Calculated properties

Crystal; Space group; System; Functional; Remark; Result
RhAl; Pm-3m; in tension along [100], other stresses relaxed; RPBE; -; "σ_true (tension, ε = 1%) 1.86 GPa; σ_true (tension, ε = 2.5%) 3.56 GPa; σ_true (tension, ε = 5%) 5.45 GPa; σ_true (tension, ε = 7.5%) 8.03 GPa; σ_true (tension, ε = 10%) 10.4 GPa; σ_true (tension, ε = 12.5%) 12.6 GPa"
amorphous InZnO_x (In/Zn = 1/1); -; "In atom (bonded to 4 O and 1 H; to 5 O without the defect; 1.83 Å from the defect) at an O vacancy holding one H (charge +1; as H on metal; the missing O was bonded to 1 In and 3 Zn; nearest metals In at 1.8 Å, Zn at 2.1 Å, Zn at 2.3 Å, Zn at 3.1 Å and Zn at 3.3 Å)"; LAK on r2SCAN geometries; "such values missed their lab check, which had only other elements; a learned potential made the glass; includes a lasting rearrangement of the glass"; quadrupole coupling constant C_Q of ¹¹⁵In 131 MHz
Pmc21 MgZnO2 doped with 1.3×10^21 cm^-3 Ga on Zn sites (6.25% substitution); -; long-range-ordered alloy, regularly spaced neutral dopants, constrained to the pristine r2SCAN cell, no SO coupling; LAK on r2SCAN geometries; not checked against measurements; electron Fermi energy (EF − Ec) with the donors replaced by host atoms and their electrons compensated by jellium 1.086 eV
Mo1 P1; #187; free-standing (11-20) slab, 1.13 nm thick,, 7 atomic layers thick, top surface covered by an ordered chlorine overlayer at 5.6 atoms nm⁻², T = 300 K, current ∥ [0001]; RPBE on rescaled r2SCAN geometries; "not checked against measurements; functionals differ widely on its moments; the adsorbed atoms are so close that they probably repel and overlap"; "ballistic conductance per unit width for a Fermi level shift of -0.2 eV 6.34 G₀/nm; ballistic conductance per unit width for a Fermi level shift of -0.1 eV 6.25 G₀/nm; ballistic conductance per unit width for a Fermi level shift of +0.1 eV 6.83 G₀/nm; ballistic conductance per unit width for a Fermi level shift of +0.2 eV 6.47 G₀/nm"
amorphous InGaO_x (In/Ga = 1/1); -; "O atom (bonded to 3 In and 1 Ga; 3.33 Å from the defect) at an O vacancy holding two H (charge +2; as one H on metal and a hydroxyl; the missing O was bonded to 3 Ga; nearest metals Ga at 1.9 Å, Ga at 2.0 Å, Ga at 2.4 Å, In at 3.3 Å and Ga at 3.3 Å)"; r²SCAN; "such values missed their lab check; a learned potential made the glass"; "¹⁷O quadrupolar coupling constant C_Q -2.47 MHz; asymmetry parameter η of the electric field gradient tensor 0.39"
isolated V atom on a single WS2 layer; -; -; HSE06//r2SCAN+rVV10; the same calculation in r2SCAN+rVV10 missed its lab check on barriers; hopping barrier along the easiest diffusion direction 0.421 eV
rock salt MgO; -; aluminum–hydrogen complex (Al_{Mg}–H_{i}), charge +1, spin 1/2, about Cs symmetry, nucleus: O with 1 Al at 1.89 Å, 1 H at 1.98 Å and 5 Mg at 2.07 to 2.43 Å, 1.98 Å from the atom with the most spin; HSE06; this charge is never the stable one; "smallest-magnitude principal value of the ¹⁷O hyperfine tensor -70.5 MHz; principal component of A(¹⁷O) with the second-largest magnitude -70.6 MHz; ¹⁷O A-tensor eigenvalue of largest magnitude -121 MHz; core-polarisation term of the isotropic ¹⁷O HFCC 12.9 MHz"
gaseous TaMeCl4; -; name: tetrachloro(methyl)tantalum; G0W0@ωB97X-D3(BJ)//ωB97X-D3(BJ); not checked against measurements; "ionization energy of occupied level 1, counted from the highest, degenerate levels grouped 11.1 eV; ionization energy of occupied level 2, counted from the highest, degenerate levels grouped 11.3 eV; ionization energy of occupied level 3, counted from the highest, degenerate levels grouped 11.7 eV; ionization energy of occupied level 4, counted from the highest, degenerate levels grouped 12.3 eV; ionization energy of occupied level 5, counted from the highest, degenerate levels grouped 12.6 eV; ionization energy of occupied level 6, counted from the highest, degenerate levels grouped 13.2 eV"
H-terminated 4H-SiC(0001) with one H bonded to every topmost Si; -; recoil ejection of SiH from the surface, kick 25° from the outward normal at a random open azimuth to the group SiH as a whole, which has 3 Si-C bonds to the surface and whose Si lies 1.49 Å below the highest atom, 0.98 nm² cell at 0 K, one trajectory after a recoil of 14.91 eV; r2SCAN molecular dynamics; -; "attractive force drawing SiH back to the surface after 6.51 fs 6.40 eV/Å; attractive force drawing SiH back to the surface after 12.6 fs 7.37 eV/Å; attractive force drawing SiH back to the surface after 21.88 fs 4.38 eV/Å; attractive force drawing SiH back to the surface after 32.69 fs 1.81 eV/Å; attractive force drawing SiH back to the surface after 47.35 fs 1.33 eV/Å; attractive force drawing SiH back to the surface after 64.85 fs 0.28 eV/Å"
WSi2; -; step along [001] on the (110) surface, C11b structure, unreconstructed, one layer high; RPBE on rescaled PBEsol geometries; "not checked against measurements; fitted to a few narrow terraces"; step interaction parameter A (E_int/L = A/w² for step length L and terrace width w) 800 meV Å
Cp-to-CHCHCHCHCH conversion on Pt(111) (both species adsorbed); -; -; rev-vdW-DF2; this method missed its lab check; activation energy (Ea) relative to the adsorbed reactant state 1.44 eV
B1 N1; #216; boron-site vanadium, charge 0, spin 1, about Td symmetry, nucleus: N with 4 B at 1.54 to 1.57 Å, 3.98 Å from the atom with the most spin, mean of 12 alike; PBEsol on HSE06 geometries; -; "isotropic ¹⁴N hfcc 0.53 MHz; dipolar hyperfine coupling T of ¹⁴N (A∥ = A_iso + 2T) 0.10 MHz; ¹⁴N nuclear quadrupole coupling constant -0.34 MHz; atomic spin population (Voronoi partitioning) 0.001 electrons"